With r²SCAN + spin-orbit coupling, we obtain for CB electrons in SnP3O9 (No. 149) a thermopower at room temperature for a doping level of 1e+18 cm⁻³ of -525 μV K⁻¹, a thermopower at room temperature for a doping level of 1e+19 cm⁻³ of -329 μV K⁻¹, a thermopower at room temperature for a doping level of 1e+20 cm⁻³ of -150 μV K⁻¹ and a thermopower at room temperature for a doping level of 1e+21 cm⁻³ of -24 μV K⁻¹.
With HSE06 + spin-orbit coupling, we obtain for electrons in monazite-type CaSO4 (P21/c) a thermopower at room temperature for a doping level of 1e+18 cm⁻³ of -403 μV K⁻¹, a thermopower at room temperature for a doping level of 1e+19 cm⁻³ of -213 μV K⁻¹ and a thermopower at room temperature for a doping level of 1e+20 cm⁻³ of -68 μV K⁻¹.